DFT results

WMo [Cmmm]
functional: r²SCAN
atomic volume: 15.8 Å3/atom

monoclinic Ta2Cr2C3 [No. 12]
functional: r²SCAN
atomic volume: 11.1 Å3/atom

CdIn2Se4 [P-42m]
functional: r2SCAN+rVV10
atomic volume: 28.6 Å3/atom

trigonal Ce3BiTe2 [No. 164]
functional: r2SCAN+rVV10
atomic volume: 33.8 Å3/atom